| Crystal | Symmetry | Functional | Remark | Formation energy [eV atom⁻¹] |
|---|---|---|---|---|
| AlYAg2 | Fm-3m | WC | - | -0.38 |
| W2CoNiAl4 | P4mm | rVV10 | doubtful: it includes the strain energy of another functional's geometry | -0.25 |
| Sc4AgNi2Zn | R-3m | SevenNet-0 (machine-learned potential) | - | -0.41 |
| Sr4Pd3Sn | Pmm2 | PET-OMat-S (machine-learned potential) | - | -0.59 |